Simulation summary

Crystal; System; Method; Remark; Result
AlN; complex of a sulfur-for-nitrogen substitution and a gallium-for-aluminum substitution (S_N–Ga_Al), net charge +1 e; r²SCAN; such values missed their lab check, which had only other elements; initial-state Al 2p binding-energy shift from the perfect crystal (one atom 3.9 Å from the defect's centre) 0.30 eV
corundum (Al₂O₃); complex of a missing aluminum atom and a calcium-for-aluminum substitution (v_Al–Ca_Al), net charge -2 e; r²SCAN; such values missed their lab check, which had only other elements; "initial-state Al 2p binding-energy shift from the perfect crystal (one atom 0.9 Å from the defect's centre) -0.99 eV; initial-state Al 2p binding-energy shift from the perfect crystal (one atom 5.0 Å from the defect's centre) 0.11 eV"